We ran PBE0-D3(BJ)/SMD//B3LYP-D4 on Si–Sn oxidation by HO2⁻(aq) in SiGeSn modeled as the SiH3-SnH3 cluster (stepwise oxidation mechanism, 3 additional explicit waters, etchant concentration 1 mol/L) (remark: this method missed its lab check) and found that its G_rel of the reactant complex (RC) at 25 °C, with the infinitely separated reactants set to zero is 16.2 kJ/mol, its ΔG_TS1 relative to the sum of the isolated reactants (Si–O bond making, T = 25 °C) is 32.9 kJ/mol, its Gibbs free energy of the intermediate (adduct) relative to the separated reactants at 25 °C is 21.5 kJ/mol, its ΔG(isolated reactants → TS2) at 25 °C (Sn-O formation, Si-Sn and O-O cleavage and H transfer in TS2) is 36.4 kJ/mol and its free energy of the product complex with respect to the isolated reactants at 25 °C is -391.4 kJ/mol.
When the reaction Hf(NMe2)4 → Hf(NMe2)3* + NMe2* (Hf(NMe2)4 = tetrakis(dimethylamido)hafnium) at a full inhibitor layer of (dimethylamino)trimethylsilane (bound by SiMe3(NMe2) + H* → SiC3H9* + C2H7N; 2.7 per nm²) on amorphous MoO3 with 4.1 OH per nm² (a model of molybdenum's native oxide) (1.46 nm² cell, gas at 10 Pa) is calculated with transition-state theory on r2SCAN+rVV10 (remark: not checked against measurements; a surface atom is drawn up, over an unknown barrier; from a constrained structure, not a true saddle; one patch of a glass that a learned potential made; the product can fall back, so it assumes a further step that takes 1 s; with estimated vibrations), the base-10 logarithm of the per-site net rate in s⁻¹ at 150 °C, assuming no competing reactions is -10.7, the base-10 logarithm of the per-site net rate in s⁻¹ at 250 °C, assuming no competing reactions is -11.7 and the base-10 logarithm of the per-site net rate in s⁻¹ at 350 °C, assuming no competing reactions is -12.4.
When water-induced Ge–Ge bond scission in the Ge(GeH3)F2-GeH3 cluster model of germanium in aqueous solution (adduct-free direct route in pure H₂O, 3 explicit waters in addition to the reactants) is calculated with ωB97M-V/SMD//B3LYP-D4 (remark: this method missed its lab check; in ωB97M-V/SMD it lies below a neighboring minimum, so is no barrier from that side), the ΔG of TS2 vs. separated reactants (H transfer, 25 °C) is 129.3 kJ/mol.
We ran HSE06 on r2SCAN geometries on an O atom (bonded to 2 In and 1 Ga; 2.71 Å from the defect) at an O vacancy holding one H (charge -1; as H on metal; the missing O was bonded to 1 In, 1 Ga and 1 Zn; nearest metals In at 2.0 Å, Zn at 2.1 Å, Ga at 2.6 Å, Ga at 3.2 Å and Zn at 3.5 Å) in a-InGaZnO (In:Ga:Zn = 1:2:1) (remark: such values missed their lab check; a learned potential made the glass; metals trap two of the electrons, and in HSE06 such forms are almost never as stable as charge +1; includes a lasting rearrangement of the glass) and found that its NQCC C_Q for ¹⁷O is 5.26 MHz.
We ran HISS on the O-site N dopant in amorphous InGaZnO (In/Ga/Zn = 5/1/3) (nearest neighbors of the original O atom: Zn (1.99 Å), In (2.08 Å), Zn (2.12 Å), In (2.19 Å), EF = EC, vs. ½N2 and ½O2) (remark: a learned potential made the glass; not checked against measurements, and a related check on crystals missed; one site in one model; may include the glass's own relaxation) and found that its formation energy in charge state +1 is 5.68 eV and its formation energy in charge state -1 is 3.77 eV.
When an O atom (bonded to 1 In and 2 Ga; 3.05 Å from the defect) at an O vacancy (charge 0; the missing O was bonded to 2 In and 1 Ga; nearest metals Ga at 1.6 Å, In at 2.2 Å, In at 2.6 Å, Ga at 3.0 Å and In at 3.6 Å) in amorphous ternary oxide containing indium and gallium in a mole ratio of 3 to 1 is calculated with LAK on r2SCAN geometries (remark: such values missed their lab check; a learned potential made the glass), the NQCC C_Q for ¹⁷O is 4.72 MHz.
We ran PBE0-D3(BJ) on gaseous IrCp(CO)(OH2) and found that its shortest Ir-C distance, centre to ligand is 1.809 Å, its d_max(Ir-C), center to ligand is 2.302 Å, its Ir-O bond distance, center to ligand is 2.183 Å, its partial charge on the central Ir from IAO population analysis is 0.54 e and its QTAIM atomic charge q(Ir) at the central atom is 0.47 e.
We ran DFT-r2SCAN on the asymmetric 90.0° tilt grain boundary about [110], (-1 1 0)/(0 0 -1) in bcc Mo and found that its ΔV/A is 0.21 Å and its shortest Mo–Mo interatomic distance is 2.46 Å.
When gaseous Hthd⁻ (doublet, anion of: 2,2,6,6-tetramethyl-3,5-heptanedione (enol)) is calculated with ωB97X-D3(BJ) (remark: more diffuse functions might bind the anion more; the ion is at best metastable), the Hirshfeld charge q of the O atom without O–H bonds is -0.36 e, the Hirshfeld spin population per CH3 group (minimum value) is 0.00, the maximum Hirshfeld spin on an individual CH3 fragment is 0.03, the lowest Hirshfeld spin population on one C atom that bears no H is 0.02, the highest Hirshfeld spin population on one C atom that bears no H is 0.35 and the Hirshfeld spin density on the OH group is 0.11.
We ran r2SCAN+rVV10 on the etch step (*Ge)(*GeH)(*Si)Si(OH) + H2O(g) → (*Ge)(*Si)Si(OH)2 + *GeH2 (H2O breaking the Si-Ge dimer bond) on Si0.5Ge0.5(100), with OH on each dimer's Si and H on its Ge, on alternate sides of the row (at the Si that starts bonded to O at 1.66, Si at 2.36, Ge at 2.40 and Ge at 2.46 Å, whose 2.46 Å bond breaks, 1.22 nm² cell) (remark: one random arrangement of the alloy) and found that its product Si-O bond length (new bond) is 1.65 Å and its product Ge-H bond length (new bond) is 1.53 Å.
We ran r2SCAN-D4//ωB97X-D3(BJ) on ion-pair production in the gas phase (e + SiH(OH)3 → SiH(OH)2⁺ + OH⁻ + e) (remark: not checked against measurements) and found that its thermochemical reaction threshold ΔE(0 K) is 10.91 eV.
We ran DFT (LDA) on wurtzite Al0.75Sc0.25N with Zn on 2.08% of the cation sites and Zr on 2.08% of the cation sites (stress-free, one quasi-random Al34Sc12ZrZnN48 cell, single domain) (remark: the same calculation in r2SCAN+rVV10 missed its lab check) and found that its piezoelectric coefficient d33 is 19.8 pm/V, its piezoelectric coefficient d31 is -7.4 pm/V, its piezoelectric coefficient d15 is -3.1 pm/V and its clamped-film piezoelectric coefficient d33,f along c is 10.94 pm/V.